Simulation summary

Task: estimate the DFT-PBEsol result for GePb₃C₃Sn (Amm2, no. 38).
Answer: bulk modulus 77 GPa

Task: estimate the DFT-r2SCAN result for the titanium tungsten vanadium germanide TiWV₂Ge₂ (P4mm, no. 99) (remark: without LO-TO splitting).
Answer: ω_max(Γ) 330 cm⁻¹

Q: What does PET-OMat-S (machine-learned potential) give for intermetallic HfAu₄Al₃ (P4/mmm, no. 123) (remark: without LO-TO splitting)?
A: The ω_max(Γ) is 240 cm⁻¹.

Q: What does DFT-r2SCAN give for In₅N₂AsSb₂ (R3m, no. 160)?
A: The lowest optical phonon frequency at Γ (imaginary shown as negative) is 22.67 cm⁻¹.

Q: What does SevenNet-0 (machine-learned potential) give for intermetallic Zr₃PtPd₂Al₃ (P6̄2m, no. 189)?
A: The Hill-averaged shear modulus G_H is 9.49 GPa, the polycrystalline Young's modulus (Hill) is 27.79 GPa, the C11 is 137.2 GPa, the C12 is 122.2 GPa, the C13 is 125.7 GPa and the C33 is 138.3 GPa.

Q: What does DFT-PBEsol give for Na2PbCdCl6 (R3)?
A: The static relative permittivity is 10.

Task: estimate the DFT-HSE06 result for Sr2PdCuAs2 (P-6m2).
Answer: calculated band-gap energy 0.0 eV

Q: What does HSE12s give for Pt10SiGe (P-1) (remark: doubtful: the cell and its end members may not have kept one structure)?
A: The mixing energy relative to Pt₅Ge and Pt₅Si in the C2/m structure is 2.157 meV atom⁻¹.

Q: What does BEEF-vdW give for the strontium lithium hafnium selenide Sr₂Li₂HfSe₅ (C2/m, no. 12)?
A: The calculated band-gap energy is 0.9 eV.

Q: What does DFT-r2SCAN give for the hafnium silicide Hf₂Si (I4/mcm, no. 140)?
A: The lowest optical phonon frequency at Γ (imaginary shown as negative) is 110.2 cm⁻¹.

Q: What does DFT (LDA) give for ordered PbGe₀.₂₅Sn₀.₇₅ (Amm2, no. 38)?
A: The average DOS within approximately ±0.2 eV of the Fermi level is 0.183 states/eV per atom.

Q: What does r²SCAN+D3(BJ)+SOC give for ordered Hf₀.₅Ti₀.₅Se₂ (P2/m, no. 10) (at 2 GPa)?
A: The average DOS within approximately ±0.2 eV of the Fermi level is 0.157 states/eV per atom.